Simulation summary

formula, space group, system, theory, result
Si3Ge2Sn, Imm2, "(100) surface, 6.1 Å slab, dangling bonds saturated with H", DFT-PBEsol, ionisation energy 4.59 eV
MgS, -, "(001)-oriented film, approximately 10 Å thick", DFT (r2SCAN), theoretical minimum direct energy gap 4.005 eV
ZrTa3C4, P21/m, "(010) surface, 8.0 Å film", MACE-MPA-0 (machine-learned potential), surface energy per unit area 2.87 J m-2
Cu3Zn2Pd, P-3m1, -, revPBE, theoretical energy gap 0.00 eV